Simulation summary

Q: What does scalar-relativistic CCSD(T) give for the Te + Ba system (two neutral atoms in free space) (lowest potential curve found, separated-atom asymptote set to zero) (remark: not checked against measurements)?
A: The V(r = 1 Å) is 342.6 eV, the V(r = 1.1 Å) is 232.0 eV, the V(r = 1.2 Å) is 161.1 eV, the V(r = 1.3 Å) is 113.8 eV, the V(r = 1.4 Å) is 80.97 eV and the V(r = 1.5 Å) is 57.52 eV.

Q: What does scalar-relativistic r2SCAN give for the H + Hf system (two neutral atoms in free space) (lowest potential curve found, separated-atom asymptote set to zero) (remark: not checked against measurements; lacks spin-orbit coupling, which matters here)?
A: The V(r = 1 Å) is 8.730 eV, the V(r = 1.1 Å) is 4.618 eV, the V(r = 1.2 Å) is 1.867 eV, the V(r = 1.3 Å) is 0.022 eV and the V(r = 1.4 Å) is -1.194 eV.

Q: What does scalar-relativistic r2SCAN give for an isolated pair of neutral O atoms (lowest electronic state found, relative to the separate atoms) (remark: not checked against measurements)?
A: The V(r = 0.07 Å) is 8408.8 eV, the V(r = 0.1 Å) is 5020.0 eV, the V(r = 0.125 Å) is 3522.6 eV, the V(r = 0.15 Å) is 2581.2 eV, the V(r = 0.2 Å) is 1524.3 eV and the V(r = 0.25 Å) is 993.9 eV.

Q: What does scalar-relativistic r2SCAN give for the B + Al system (two neutral atoms in free space) (lowest potential curve found, separated-atom asymptote set to zero) (remark: not checked against measurements)?
A: The V(r = 0.07 Å) is 8517.0 eV, the V(r = 0.1 Å) is 5076.9 eV, the V(r = 0.125 Å) is 3567.5 eV, the V(r = 0.15 Å) is 2629.6 eV, the V(r = 0.2 Å) is 1591.4 eV and the V(r = 0.25 Å) is 1067.1 eV.

Q: What does scalar-relativistic Hartree-Fock give for an isolated pair of neutral Cd and Sb atoms (lowest electronic state found, relative to the separate atoms) (remark: not checked against measurements)?
A: The V(r = 0.35 Å) is 9174.0 eV, the V(r = 0.4 Å) is 6371.1 eV, the V(r = 0.45 Å) is 4631.6 eV, the V(r = 0.5 Å) is 3456.6 eV, the V(r = 0.6 Å) is 1974.3 eV and the V(r = 0.7 Å) is 1145.9 eV.

Task: estimate the scalar-relativistic ωB97M-V result for the O + Sr system (two neutral atoms in free space) (lowest potential curve found, separated-atom asymptote set to zero) (remark: not checked against measurements).
Answer: V(r = 1 Å) 42.40 eV, V(r = 1.1 Å) 24.03 eV, V(r = 1.2 Å) 13.11 eV, V(r = 1.3 Å) 6.385 eV, V(r = 1.4 Å) 2.094 eV and V(r = 1.5 Å) -0.683 eV

Task: estimate the scalar-relativistic Hartree-Fock result for an isolated pair of neutral S and V atoms (lowest electronic state found, relative to the separate atoms) (remark: not checked against measurements).
Answer: V(r = 1.8 Å) 0.301 eV

Task: estimate the scalar-relativistic MP2 result for an isolated pair of neutral O and S atoms (lowest electronic state found, relative to the separate atoms) (remark: not checked against measurements).
Answer: V(r = 0.1 Å) 9595.0 eV, V(r = 0.125 Å) 6741.4 eV, V(r = 0.15 Å) 4987.9 eV, V(r = 0.2 Å) 2990.7 eV, V(r = 0.25 Å) 1903.8 eV and V(r = 0.3 Å) 1259.5 eV